Simulation summary

ZnZrBr6 [R-3, No. 148] by PBEsol → electron band mass 0.84 m_0
MnRhGe [P-62m, No. 189], -2% uniaxial strain along [1-100] by PBEsol → average DOS within approximately ±0.2 eV of the Fermi level 0.518 states/eV per atom, DOS spin polarization near EF -36.04 %, largest atomic spin magnetic moment 3.469 μB, elastic strain energy 2.605 meV atom⁻¹, uniaxial normal stress (compression negative) -2.719 GPa
Tb12Mn6Pb [Im-3] by PBE → lattice constant a 9.795 angstrom
antiperovskite MgCNi3 by TPSS → average DOS within approximately ±0.2 eV of the Fermi level 0.866 states/eV per atom
Bi2Te3, freestanding sheet by HSE06@PBE → calculated band gap 1.44 eV
Al2Rh [P4/mmm, No. 123] by PET-OMat-S (machine-learned potential) → softest optical mode frequency at q = 0 (negative if unstable) 181.9 cm^-1
HfC [P-6m2, No. 187] by PET-MAD-S 1.6 (machine-learned potential) → mean atomic volume 13.0 Å³/atom
In2PAs [Pm, No. 6] by MS2 (remark: doubtful: it includes the strain energy of another functional's geometry) → formation energy from the elements -0.24 eV atom⁻¹
Sc2InGaO6 [Cm, No. 8], +1.2% biaxial strain in the (001) plane by PBEsol → maximum distance from Ga to its first-shell neighbors 2.319 angstrom, out-of-plane strain normal to (001) -1.188 %
Mn2Sb [P4/nmm, No. 129], spins ferromagnetic by r²SCAN → calculated band gap 0.00 eV
HfAl [P-6m2, No. 187] by PBEsol → mean atomic volume 19.1 Å³/atom
TaAs [P-6m2, No. 187] by PET-OMat-S (machine-learned potential) → mean atomic volume 17.6 Å³/atom